First-principles data

- Ti₂MoRh (Pm-3m): optB86b-vdW (remark: doubtful: it includes the strain energy of another functional's geometry) E_form -0.53 eV/atom
- Fe₁₄CoNi (I4/mmm), biaxial ε∥ = +2%, (001) plane: PBEsol+SOC magnetic moment per atom 2.26 μ_B/atom
- RbAlBiH (P3m1): SG4 atomic volume 27.4 Å³ per atom
- Hf₄Sb₂AsP (P-3m1): HISS calculated energy band gap 0.00 eV
- ordered Mg₀.₅Cd₀.₅Te (Amm2): r²SCAN hole effective mass (harmonic mean over directions) 0.495 m_e, polycrystalline shear modulus in the Voigt-Reuss-Hill approximation 9.90 GPa, VRH-averaged elastic modulus E 25.84 GPa, VRH Poisson's ratio 0.305, polycrystalline P-wave velocity 2.752 km/s
- CoPt₇ (Fm-3m): EAM (force field) (remark: without LO-TO splitting) highest phonon wavenumber at q = 0 (without LO–TO splitting) 197 cm⁻¹
- YCo₂In (P6₃/mmc): LDA DOS within ~0.2 eV of EF 1.318 states/eV per atom, spin polarization near the Fermi level -50.34 %, largest local magnetic moment (spin contribution) 0.839 μB
- Rb₃NiO₂ (P4₂/mnm), antiferromagnetic order between adjacent (001) planes: PBEsol+U magnetic moment per atom 0.00 μ_B/atom
- Rb₂NaBi (P6₃/mmc), same cell size and shape as K₂NaBi: HSE bulk modulus K 18 GPa
- Pt5NiPdSi2 (I-4m2), -0.5% biaxial strain in the (001) plane: GGA-PBEsol atomic volume 15.5 Å³ per atom
- In₃GaN₃Sb (P3m1), +1.5% [0001] uniaxial strain: rev-vdW-DF2 atomic volume 18.8 Å³ per atom
- ordered Sn₀.₂Si₀.₈ (I4₁/amd): GFN1-xTB (tight binding) atomic volume 23.7 Å³ per atom
- ReFe₂Si₃ (Cmmm): vdW-DF2 DOS within ~0.2 eV of EF 0.613 states/eV per atom, spin polarization near the Fermi level -37.56 %, largest local magnetic moment (spin contribution) 1.581 μB
- Zr3S4Te2 (P-3m1): PET-OMat-S (machine-learned potential) (remark: doubtful: it includes the strain energy of another functional's geometry) E_form -1.32 eV/atom
- Pt₄Cu₃Al (I4/mmm): MACE-MPA-0 (machine-learned potential) bulk modulus K 186 GPa
- MnFe₅PtCo (Amm2): TASK DOS within ~0.2 eV of EF 0.481 states/eV per atom, spin polarization near the Fermi level -49.88 %, largest local magnetic moment (spin contribution) 3.589 μB